First-principles data

A surface Co atom (bonded to 9 Co, and to Co of the adsorbate; 0.1 Å below the adsorbate-free surface's top heavy atom; one of 2 alike) beside intact adsorbed CoCp2 on bare Co(0001) (coverage 1.19 per nm²) was studied in PBEsol ΔSCF on r²SCAN+rVV10 geometries (remark: its lab check passed, but had no case like this; partly dissociated, with a bond stretched by over 18%; at best metastable, as a reacted form is lower; about the mean of a spin-split line), where its Co 2p3/2 CLS relative to the substrate component equals 0.02 eV. Interstitial Ar in WC (space group P-6m2) (most stable site, Ar taken from Ar gas) was studied in RPBE on rescaled r²SCAN geometries (remark: not checked against measurements; the small cell strains the interstitial, raising its energy), where its solution energy without ZPE correction equals 16.58 eV and its solution energy including r2SCAN zero-point energy equals 16.65 eV. Within HSE06, Pd_Ti in rutile TiO2 (total magnetization (μB): 1 for q = -1, 2 for q = -2) (remark: a lower electronic state was found; depends on the cell's size; such barriers missed their lab check, and real ones can be far lower) is found to have an Eb (Marcus), electron capture, q = -1 of 0.01 eV. Within LAK on r²SCAN geometries, an H atom (of a hydroxyl; nearest O at 0.991 and 1.68 Å; its O has Ga at 1.86 Å (which has 4 O), Ga at 1.91 Å (5 O)) at interstitial H (charge -1; as a hydroxyl; nearest metals Ga at 2.5 Å, Ga at 2.5 Å, Ga at 2.7 Å, Ga at 3.2 Å and Ga at 3.2 Å) in amorphous Ga2O3 (remark: such values missed their lab check, which had only other elements; a learned potential made the glass; metals trap two of the electrons) is found to have a ²H C_Q of 0.209 MHz and a η (EFG) of 0.10. rock salt-type ZnO:Na,Al (4.17% Na, 4.17% Al, relative to all cations) (stress-free, Zn44Na2Al2O48 SQS supercell, one configuration) was studied in HSE06 on r²SCAN+rVV10 geometries (remark: this method missed its lab check), where its theoretical electronic band gap (counting any defect levels) equals 2.8 eV. polar orthorhombic ZrO2 (Pca2₁) with N on 3.12% of anion sites, charge-compensated by vacancies on 1.56% of O sites ((001) film at 0% biaxial strain, Zr32O61N2 cell, lowest unconstrained path found for polarization reversal in 32 formula units) was studied in PBEsol (remark: not checked against measurements; its saddle is one of uniform reversal), where its polarisation switching barrier equals 32.9 meV per formula unit. Within r²SCAN on r²SCAN+rVV10 geometries, the reaction Si-O + HCl → Si-Cl + H-O of one molecule with one Si-O bond in SiOₓ (amorphous, x = 1.5, cell formula Si44O66) (attack on Si bonded to 3 O and 1 Si, at one 1.66 Å bond chosen for a low-energy TS, the leaving O linking 2 Si at 121°) (remark: not checked against measurements; the glass is a bond-switching model) is found to have an energy of the molecular precursor state relative to the gas-phase molecule plus the empty glass of 0.19 eV. Within transition-state theory on r²SCAN on r²SCAN+rVV10 geometries, one Ar atom in amorphous ZrSiO4 (remark: not checked against measurements; a learned potential made the glass; uncertain by an order of magnitude or more; a real film may be far more permeable) is found to have a base-10 logarithm of the dilute-gas permeability P in mol/(m s Pa) at 25 °C, median across 5 cells of -63.0, a base-10 logarithm of the dilute-gas permeability P in mol/(m s Pa) at 200 °C, median across 5 cells of -45.0, a base-10 logarithm of the dilute-gas permeability P in mol/(m s Pa) at 400 °C, median across 5 cells of -35.9 and a base-10 logarithm of the dilute-gas permeability P in mol/(m s Pa) at 900 °C, median across 5 cells of -26.6. Within r²SCAN + transition-state theory with a kT/h prefactor, a missing oxygen atom near the interface of o-HfO2(100) on a-SiO2 (1.9 Å into the amorphous SiO2 from interface 1, total charge +1, reaction: Si-H-Si → Si-Si + H on a nearby anion) (remark: one path at one site in one model; not checked against measurements) is found to have a log10 of the ZPE-corrected forward rate constant in s⁻¹ at 125 °C of -5.1, a log10 of the ZPE-corrected forward rate constant in s⁻¹ at 400 °C of 2.5, a decadic logarithm of the ZPVE-corrected rate constant of the reverse reaction in s⁻¹ at 125 °C of -27.2 and a decadic logarithm of the ZPVE-corrected rate constant of the reverse reaction in s⁻¹ at 400 °C of -10.6. Within TASK, O vacancy with added S near the amorphous Al2O3/amorphous SiO2 interface (within non-crystalline Al2O3, 0.6 Å from interface no. 1) (remark: one site in one model; a metastable level in HSE06; the glass itself may hold the carrier; includes a wider rearrangement of the stack; its depth differs with its charge; the same calculation in HSE06 missed its lab check) is found to have a Fermi level above the amorphous Al2O3 VBM at which charge states +2 and +1 have equal formation energy of 0.09 eV. Within DD-PBE0 on HSE06 geometries, In on Si's site next to interstitial Co in diamond cubic Si (space group Fd-3m) (charge 0, spin 1, about C3v symmetry, nucleus: Si with 4 Si at 2.35 to 2.36 Å, 4.51 Å from the atom with the most spin, mean of 3 alike) is found to have an integrated spin magnetization in the atom's Voronoi volume of 0.006 electrons. Within G0W0@ωB97X-D3(BJ)//ωB97X-D3(BJ), gaseous Au(NH3) (name: amminegold) (remark: not checked against measurements) is found to have an EB of occupied level 7 (numbered from the HOMO, degenerate levels grouped) of 13.7 eV, an EB of occupied level 8 (numbered from the HOMO, degenerate levels grouped) of 18.0 eV and an EB of occupied level 9 (numbered from the HOMO, degenerate levels grouped) of 28.9 eV. Within HSE06 ΔSCF, a Hf atom (bonded to 6 O at 2.11 to 2.23 Å and 1 F at 2.11 Å; bonded to the added F; 5.2 Å into the amorphous HfO2 from the interface) at an O vacancy with added F (charge +1; 5.5 Å into the amorphous HfO2 from the interface) in a stack of a-HfO2/a-In2O3 stack (remark: atoms' shifts narrowly missed their lab check; one small model of the interface; the frozen core made Hf's shifts 21% too large in test molecules) is found to have a ΔEB(Hf 4f) referenced to the average line position inside the a-HfO2 layer without the defect of 0.75 eV. Within r²SCAN+rVV10, a bilayer of GaSe-type Ga2SSe (S-Ga-Ga-Se from the bottom) on ZrS2 in AbC AccA stacking (stacking listed bottom to top, anions in uppercase, layers strained to a common in-plane lattice constant) (remark: not checked against measurements) is found to have a VBM relative to the vacuum level above (at 0.17 of the way from Γ to K) of -6.050 eV, a layer-resolved VBM weight (layer 1, numbered bottom to top) of 11 %, a layer-resolved VBM weight (layer 2, numbered bottom to top) of 89 %, a CBM energy at the M point referenced to the top-surface vacuum level of -5.065 eV, a wavefunction weight on layer 1 from the bottom at the conduction band edge Ec of 99 % and a wavefunction weight on layer 2 from the bottom at the conduction band edge Ec of 1 %. Within r²SCAN, a C_O-Si_Zr pair in monoclinic ZrO2 (ground-state configuration in each charge state) (remark: not checked against measurements) is found to have a minimum principal component of the elastic dipole tensor, charge state -2, Fermi level at the valence band maximum (positive for expansion) of 0.9 eV, a second-largest principal value of the elastic dipole tensor Pij at q = -2 with the Fermi level at the valence band edge (positive sign for expansion) of 13.0 eV and a largest principal value of the elastic dipole tensor in charge state -2 with the Fermi level at the VBM (positive for lattice expansion) of 16.4 eV. A C_O-Ti_In pair in c-In2O3 (charge +1, on the In site with 6 O at 2.13 to 2.23 Å, atom: Ti with 1 C at 1.94 Å and 5 O at 2.00 to 2.10 Å, part of the defect) was studied in r²SCAN ΔSCF (remark: such values missed their lab check, which had only other elements; less sure, as charge may have moved towards the hole), where its Ti 2p BE shift referenced to the titanium-on-indium defect with charge +1 equals -1.66 eV and its core-hole screening contribution to the Ti 2p binding-energy shift with respect to substitutional Ti_In with charge +1 equals -0.19 eV. Hf_i in sinoite (Si2N2O) (at the lowest point of the migration energy curve) was studied in PBEsol (remark: not checked against measurements), where its relaxation volume in charge state +2 with the Fermi level at the valence band maximum equals -0.1 Å^3 and its ΔV_rel (q = +2, EF = EC) equals 20.7 Å^3. Within binary-encounter-Bethe (BEB) theory on G0W0 levels//ωB97X-D3(BJ), gaseous ReCl5 (name: rhenium pentachloride) (remark: not checked against measurements) is found to have a maximum total EI cross section of 22.2 Å² and an electron energy E_max at peak ionization cross section of 69 eV. Within r²SCAN with semicore states, an In atom (bonded to 6 O at 2.11 to 2.45 Å) in amorphous In-Ga-Zn oxide (In:Ga:Zn = 3:2:1) (defect-free, quenched sample 7) (remark: such values missed their lab check, which had only other elements; a learned potential made the glass) is found to have a quadrupole coupling constant C_Q of ¹¹⁵In of 111 MHz. Within PBEsol, the band of the Si-O stretch of O bonded to Hf and Si (mixed with the Hf-O stretch of O bonded to Hf and Si; one mode per cell) at the reacting site before the step O-HfCl3* + H → O-HfCl2* + HCl (earlier: HfCl4 binds at O-H and loses Cl as HCl) on α-cristobalite SiO2(101) with a single-silanol density of 4.9 nm⁻² (1.6 nm² surface cell) is found to have an average interatomic distance in the bonds that stretch of 1.629 Å. An O atom (bonded to 1 Ga and 3 Zn at 1.85 to 2.16 Å) in amorphous mixed oxide of indium, gallium and zinc in the atomic proportions 1:3:6 (pristine, quenched model 5) was studied in LAK on r²SCAN geometries (remark: such values missed their lab check; a learned potential made the glass), where its C_Q(¹⁷O) equals 2.96 MHz. Within RPBE//rev-vdW-DF2, SiH3SiH2SiH2_ad on the NiSi(111) facet terminated by both Ni and Si and already bearing PF3 at a surface density of 2.6 nm⁻² (supercell area of 1.16 nm²) (remark: the same calculation in rev-vdW-DF2 missed its lab check on clean surfaces) is found to have a formation energy with SiH4(g) and H2(g) as reference states of 0.39 eV and an adsorption energy difference from the bare surface (positive if weaker) of 0.51 eV. Within r²SCAN on HSE06 geometries, Ba on Hf's site next to Nb on Hf's site in monoclinic HfO2 (space group P21/c) (charge 0, spin 1/2, about C1 symmetry, nucleus: O with 1 O at 2.04 Å and 4 Hf at 2.13 to 2.77 Å, with the most spin) (remark: this charge is never the stable one) is found to have a ¹⁷O NQCC of -6.98 MHz and an integrated spin magnetization in the atom's Voronoi volume of 0.511 electrons. gaseous WF5(SMe) (name: pentafluoro(methanethiolato)tungsten) was studied in G0W0@ωB97X-D3(BJ)//ωB97X-D3(BJ) (remark: not checked against measurements), where its EB of occupied level 1 (numbered from the HOMO, degenerate levels grouped) equals 10.5 eV, its EB of occupied level 2 (numbered from the HOMO, degenerate levels grouped) equals 11.5 eV, its EB of occupied level 3 (numbered from the HOMO, degenerate levels grouped) equals 13.7 eV, its EB of occupied level 4 (numbered from the HOMO, degenerate levels grouped) equals 14.5 eV, its EB of occupied level 5 (numbered from the HOMO, degenerate levels grouped) equals 14.8 eV and its EB of occupied level 6 (numbered from the HOMO, degenerate levels grouped) equals 14.9 eV.